| formula | space group | case | experiment | functional | result |
|---|---|---|---|---|---|
| Na2Ti2Sb2O | I4/mmm | - | a = 4.144, c = 16.561 Å (anti-K2NiF4 type) | GGA-PBEsol | a-axis length 4.095 Å; unit-cell edge length c 16.68 Å |
| SrHfSe6 | - | sheet | - | GGA-PBEsol | a-axis length 3.862 Å; average nearest-neighbor distance 2.777 Å; height difference Δz between the highest and lowest atoms 8.683 Å; mean bond length at the Sr site for 9-fold coordination 3.125 Å |